Simulation summary

Compound, Symmetry, System, Theory, Remark, Result, expt.
ordered Cs1.5Li1.5P, R-3m, constrained to the Cs3Li3As2 lattice, evGW@r²SCAN, -, "calculated direct gap E_g,dir 2.925 eV", -
Zn3Se2Te, P3m1, -, LC-ωPBE, -, "calculated direct gap E_g,dir 6.101 eV", -
scandium gallium aluminum nitride (ScGaAlN3), P3m1, (0001) in-plane biaxial strain of -0.75%, DSH, -, "calculated direct gap E_g,dir 3.534 eV", -
palladium platinum silver sulfide (Pd3PtAg2S6), P-3m1, under an applied pressure of 16 GPa, B1WC, doubtful, "calculated direct gap E_g,dir 0.674 eV", -
yttrium indium aluminum nitride (YIn2AlN4), Cmmm, -, HSE06, -, "calculated direct gap E_g,dir 1.444 eV", -
NaLi2AgI4, I-42m, "-4.5% uniaxial strain along [110], other dimensions held", TPSSh, -, "calculated direct gap E_g,dir 4.089 eV", -
barium zinc oxide (BaZnO2), R-3m, under an applied pressure of 1 GPa, revPBE0, -, "calculated direct gap E_g,dir 5.478 eV", -
BeCdSi2As4, I-4, -, HSE06, -, "calculated direct gap E_g,dir 1.873 eV", -
SrSbBiO6, P312, -, PBEsol, -, "calculated direct gap E_g,dir 1.992 eV", -
La2LuAlS6, R3, -, r²SCAN+SOC, -, "calculated direct gap E_g,dir 2.728 eV", -
SrCa3S4, P4/mmm, -, r²SCANh, -, "calculated direct gap E_g,dir 3.438 eV", -
lithium niobium oxide (Li3NbO4), I4/mmm, -, HISS+SOC, -, "calculated direct gap E_g,dir 3.454 eV", -
Ca6ZrSe8, Fm-3m, -0.75% biaxial strain in the (001) plane, r2SCAN, -, "calculated direct gap E_g,dir 2.015 eV", -
TaTe2H, R3m, -, LDA, -, "calculated direct gap E_g,dir 1.619 eV", -
zinc sulfide (ZnS), P6_3mc, +0.5% uniaxial strain parallel to [1-100], HSE06, -, "calculated direct gap E_g,dir 3.265 eV; E(ε) − E(0) 0.149 meV atom⁻¹; σ (uniaxial, tension positive) 0.488 GPa", "unstrained ZnS (sphalerite, F-43m): band gap 3.67 eV"
InGaPAs, P3m1, -, WC, -, "calculated direct gap E_g,dir 0.230 eV", -